Simulation summary

Ca3Ga2Sn2 (C2/m)
functional: DFT-r2SCAN
volume: 27.0 Å³/atom

Co4As3S5 (R3)
functional: DFT-r2SCAN
volume: 14.2 Å³/atom

Y5HfRh6 (Immm)
functional: DFT-r2SCAN
volume: 19.5 Å³/atom

KTl2Sn2Br7 (Imm2)
functional: r2SCAN+rVV10
volume: 37.5 Å³/atom